With DFT-PBEsol, we obtain for Co10NiPtAl4 in Imm2 a formation energy of -0.3 eV/atom.